{"compound": "ordered Sc0.25Al0.75N", "space_group": "Cm", "system": "Au interstitial (Au_i)", "method": "DFT (r2SCAN)", "ΔV_rel(Au_i) [Å^3]": 24.3, "change in total magnetic moment of the cell on adding one Au atom [μB]": 1}
{"compound": "Hf2B3", "space_group": "Cmcm", "system": "Au interstitial (Au_i)", "method": "DFT (r2SCAN)", "remark": "with one B atom pushed out of its site", "ΔV_rel(Au_i) [Å^3]": 28.1}